According to HSE06 hybrid DFT, wz-AlN:Mg,Sn with 8.33% Mg and 8.33% Sn as percentages of all cation sites (zero external stress, random alloy modelled by one Al40Mg4Sn4N48 SQS) has a static permittivity perpendicular to c (at fixed strain) of 8.13 and a static permittivity along c (at fixed strain) of 9.84.
At the r²SCAN+rVV10 level, Ir_6 cluster on the clean MgO(100) surface (before reaction with the surface) (remark: this method missed its lab check; the program warned about an electronic state) shows an energy of the heaped or upright form less the flat-lying form of -2.09 eV.
At the rev-vdW-DF2 level, TMIn adsorbed on the clean Ta(110) surface (undissociated, 0.81 molecules/nm²) (remark: at best metastable, as a reacted form is lower in r2SCAN+rVV10) shows a shortest bond from adsorbate In to surface Ta of 2.85 Å.
At the ωB97M-V/SMD//B3LYP-D4 level, the first transition state in the aqueous cleavage of the Si-O bond of Si(CH2SiH3)(OH)2-OSiH3 (a cluster model of a low-k film or a silane's monolayer) by HF (3 further explicit waters, etchant at 1 mol/L, associative path; at this point: Si-F forms and 2 H transfers) shows a Si-O Wiberg bond order (bond to the leaving group) of 0.58, an intrinsic atomic orbital charge on the central Si of 1.79 e, an intrinsic atomic orbital charge on the leaving O of -1.04 e and a Si-F Wiberg bond order (forming bond) of 0.34.
At the scalar-relativistic Hartree-Fock level, an isolated pair of neutral N and Kr atoms (lowest electronic state found, relative to the separate atoms) (remark: not checked against measurements) shows an interaction energy (0.9 Å apart) of 77.90 eV, an interaction energy (1 Å apart) of 48.20 eV, an interaction energy (1.1 Å apart) of 30.44 eV, an interaction energy (1.2 Å apart) of 19.88 eV, an interaction energy (1.3 Å apart) of 13.62 eV and an interaction energy (1.4 Å apart) of 9.902 eV.
According to HSE06 on r²SCAN geometries, an O atom (bonded to 2 In, 1 Ga and 1 Zn; 3.77 Å from the defect) at an O vacancy holding one H (charge +1; as H on metal; the missing O was bonded to 1 In, 1 Ga and 1 Zn; nearest metals In at 1.9 Å, Ga at 2.3 Å, Zn at 2.4 Å, In at 2.8 Å and In at 3.4 Å) in amorphous InGaZnO4 (remark: such values missed their lab check; a learned potential made the glass) has a quadrupole coupling C_Q of ¹⁷O of -2.04 MHz.
According to r2SCAN meta-GGA, a Si vacancy near the interface of pseudomorphic Si0.5Ge0.5 on Si(001) (2.1 Å into the Si0.5Ge0.5 from interface 1, at a site bonded to 2 Ge + 2 Si, Fermi level at the VBM of Si0.5Ge0.5, against Si) (remark: one site in one model; a nearby site is lower; a lower state of another sort isn't counted; not checked against measurements) has a formation energy (charge 0) of 3.17 eV.
At the LAK on r²SCAN geometries level, an O atom (bonded to 3 Ga; 2.66 Å from the defect) at interstitial H (charge -1; as H on metal; nearest metals Ga at 1.5 Å, Ga at 2.9 Å, Ga at 2.9 Å, Ga at 3.0 Å and Ga at 3.0 Å) in Ga2O3 (amorphous) (remark: such values missed their lab check; a learned potential made the glass; usually not the lowest form at this charge; includes a lasting rearrangement of the glass) shows a quadrupole coupling C_Q of ¹⁷O of -4.95 MHz.
According to r2SCAN meta-GGA, W at the Rh(111)/TiN(111) coincidence interface with N-terminated TiN (one impurity atom per 1.00 nm², near-coincidence match of 16:13 surface cells, in-plane rotation 13.9°, misfit accommodated by straining TiN -0.4% and -0.4%) (remark: not checked against measurements; an idealized interface, with no sites tried inside the TiN; the host has moments that may be an artifact) has a free-surface segregation energy from a substitutional site in bulk Rh (negative if bound) (solute on the TiN fracture surface) of 0.72 eV.
According to rev-vdW-DF2//r²SCAN+rVV10, the reaction H* + H* → H2(g) (recombinative desorption) at two bonded surface atoms (Al-H and N-H) on otherwise bare AlN(10-10) (1.23 nm² slab cell) (remark: r2SCAN+rVV10 missed its lab check on barriers) has an activation barrier of 1.80 eV and a reverse barrier (from the adsorbed products) of 0.45 eV.
According to PBEsol ΔSCF on r²SCAN+rVV10 geometries, a C atom (in a molecule with no bond to the surface; bonded to 3 C) of intact adsorbed benzaldehyde on am-SiO2 with a surface OH concentration of 4.1 per nm² (adsorption density 0.69 nm⁻²) (remark: its lab check passed, but had no case like this; one small patch, and a learned potential made the glass; the surface is metastable, as it has a lower form; at best metastable, as a reacted form is lower) has a core-level C 1s binding energy (from the vacuum level of the adsorbate-free surface, calibrated to one measured line) of 290.79 eV.
At the HSE06 on r²SCAN geometries level, an O atom (neighbours Ga at 1.84 Å (which has 3 O), In at 2.13 Å (5 O), In at 2.41 Å (6 O); 3.22 Å from the defect) at an O vacancy (charge +1; the missing O was bonded to 2 In, 1 Ga and 1 Zn; nearest metals Ga at 1.9 Å, In at 2.4 Å, In at 2.5 Å, Zn at 2.5 Å and In at 3.6 Å) in amorphous In-Ga-Zn oxide (In:Ga:Zn = 3:1:1) (remark: not checked against measurements; a learned potential made the glass; it may ionize in a larger cell; this form is never the stable one in HSE06) shows an isotropic ¹⁷O hyperfine coupling of -65.7 MHz, a principal ¹⁷O hyperfine value (smallest in size) of -60.5 MHz, a principal ¹⁷O hyperfine value (middle in size) of -60.7 MHz and a principal ¹⁷O hyperfine value (largest in size) of -75.9 MHz.
At the DFT (PBEsol) level, a defect pair of Cr incorporated on the Ni sublattice and a vacant Ni site in orthorhombic NiSi [Pnma] (lowest-energy structure on the migration pathway) (remark: a rival form or path lies close; not checked against measurements) shows a relaxation volume of -1.7 Å³.
According to r²SCAN on r²SCAN+rVV10 geometries, an I atom (bonded to 3 Ir of the surface) of reacted HfI4 (split into HfI3 (on Ir) and I (on Ir)) on adsorbate-free Ir (111) facet (adsorption density 0.98 nm⁻²) (remark: other products may be lower) has a Bader charge of I (ground state) of 0.02 e, a Bader charge of I (with the core hole, counting its charge) of 0.15 e and an adsorbate's gain of Bader electrons with the core hole (which overstates the charge transfer) of 0.90.
At the r2SCAN meta-GGA level, an O interstitial in Ru [P63/mmc] (p(H2O) = p(H2) = 1 bar, assuming no compound formation) (remark: this method missed its lab check on heats of solution) shows a log10 of the solubility in O atoms per host atom (100 °C) of -49.2, a log10 of the solubility in O atoms per host atom (400 °C) of -28.3 and a log10 of the solubility in O atoms per host atom (800 °C) of -18.4.
At the DFT (PBEsol) level, rutile TiO2 with 1 Ta for Ti and 1 N for O in 16 formula units (lowest arrangement found, stress-free, space group Cm, the ideal rutile cell's axes a ≤ b) (remark: not checked against measurements; functionals disagree on how polar it is; undoped rutile TiO2 comes out much too soft; includes local shifts around the defects) shows a mean polar displacement of Ti along a of 0.025 Å, a mean polar displacement of Ti along b of 0.025 Å and a mean polar displacement of Ti along c of 0.004 Å.
According to ωB97X-D3(BJ), the complex formed between MoO2Br2 and Si(CH3)(OSiH3)3 prior to their gas-phase reaction to MoO(OSi(OSiH3)3)(CH3)Br2 (singlet; second reactant: a molecular model of a methyl; surface modeled: a low-k organosilicate) has a Si-C distance (bond that the reaction breaks) of 1.84 Å, a Si-C Mayer bond order (bond that the reaction breaks) of 1.26, a Mo-C distance (bond that the reaction forms) of 4.05 Å, a Mo-C Mayer bond order (bond that the reaction forms) of 0.00, a Si-O distance (bond that the reaction forms) of 3.03 Å and a Si-O Mayer bond order (bond that the reaction forms) of 0.00.
According to scalar-relativistic r²SCAN, an isolated neutral Zn–Sn atom pair (putative electronic ground state) has an energy of the next electron configuration found above the lowest (0.35 Å apart) of 0.87 eV, an energy of the next electron configuration found above the lowest (0.4 Å apart) of 0.04 eV, an energy of the next electron configuration found above the lowest (1 Å apart) of 0.67 eV, an energy of the next electron configuration found above the lowest (1.1 Å apart) of 0.21 eV, an energy of the next electron configuration found above the lowest (1.2 Å apart) of 0.27 eV and an energy of the next electron configuration found above the lowest (1.3 Å apart) of 0.68 eV.
According to r2SCAN meta-GGA, an O atom (bonded to 4 In; 3.28 Å from the defect) at interstitial H (charge -1; as H on metal; nearest metals In at 1.9 Å, In at 1.9 Å, In at 3.0 Å, In at 3.1 Å and In at 3.4 Å) in amorphous In-Zn mixed oxide with a molar In-to-Zn ratio of 2:1 (remark: not checked against measurements; a learned potential made the glass; the structure isn't a minimum in HSE06; usually not the lowest form at this charge; without the cell's charged background, about 0.2 eV higher per unit of positive charge; with the core hole its sign may differ) has an initial-state O 1s binding-energy shift (relative to its element's mean in the defect-free film) of -0.17 eV and an initial-state O 1s binding-energy shift (relative to the same atom without the defect) of -0.06 eV.
According to rev-vdW-DF2, P_Ta defect at a depth of 0.9 Å in N-terminated ε-TaN(10-11) (P displaced from the lattice site after relaxation) (remark: metastable, as a structure with a displaced host atom lies lower) has a height of P above the clean surface's top atoms of -0.07 Å, a displacement of P from the lattice site of 1.57 Å, a distance from P to the nearest N of 1.81 Å, a Bader charge of P of -0.01 e and a largest displacement of a host atom of 1.15 Å.
According to r²SCAN+rVV10, wz-AlN:Li,Ta with 8.33% Li and 8.33% Ta as percentages of all cation sites (zero external stress, random alloy modelled by one Al40Li4Ta4N48 SQS) (remark: this method missed its lab check) has an optical permittivity perpendicular to c of 4.71 and an optical permittivity along c of 5.14.
According to r²SCAN+rVV10, a 5-atom Au cluster on bare TiN(111), ending in Ti (lowest form found, unreacted with the surface) (remark: this method missed its lab check; the slab's magnetism may be an artefact) has a binding energy per atom against isolated adatoms (positive if bound) of 0.11 eV, an energy per atom relative to the bulk metal of -0.83 eV, a binding energy per atom against free atoms (positive if bound) of 4.65 eV and an energy to split into adsorbed clusters of 3 and 2 atoms of 0.16 eV.
According to B3LYP-D4/C-PCM, the fourth transition state in the aqueous cleavage of the Si-N bond of Si(NH2)F2-NHSiH3 (a cluster model of silicon nitride) by water (helped by H3PO4) (3 further explicit waters, etchant at 1 mol/L, associative path; at this point: H transfer) has a Si-N distance (bond to the leaving group) of 1.934 Å and a magnitude of the imaginary frequency of 777 cm-1.
According to transition-state theory on optB88-vdW//r²SCAN+rVV10, the reaction [C4H9S]* + MoCl5 → Cl* + [C4H9S]MoCl4 at a full inhibitor layer of butanethiol (bound by BuSH → C4H9S* + H*; 5.1 per nm²) on clean C54-TiSi2(001) surface (cell footprint 1.57 nm², gas pressure set to 10 Pa) (remark: not checked against measurements; each molecule is taken to wait as the bound ion; from a constrained structure, not a true saddle; other bonds change too; the adsorbed precursor is ionized, so this holds only at about one per cell; the slab has a lower form; with estimated vibrations) has a Arrhenius activation energy of the reaction from the adsorbed state (400 °C) of 1.58 eV and a log10 of the rate constant of the reaction from the adsorbed state in s⁻¹ (400 °C) of -1.1.